| Compound | Space group | Theory | Remark | Average electron effective mass [m₀] |
|---|---|---|---|---|
| Cd2MgS2Te | P3m1 | PBEsol+D3 | doubtful: the gap is so narrow that the bands may be inverted | 0.10 |